{"formula": "hydroxylated α-cristobalite SiO2(101) (single silanols, 4.9 OH/nm²)", "case": "band of the O-H stretch of hydrogen-bonded OH bonded to Si (one mode per cell) at the reacting site after the step O-HfCl3* + tBuOH → O-HfCl2(OtBu)* + HCl (earlier: HfCl4 binds at O-H and loses Cl as HCl), 1.6 nm² surface cell", "xc": "r2SCAN+rVV10", "remark": "such values missed their lab check in r2SCAN+rVV10; the product may have lower forms", "band position (harmonic approximation) [1/cm]": 3319, "harmonic wavenumber after deuteration (H → D) [1/cm]": 2422}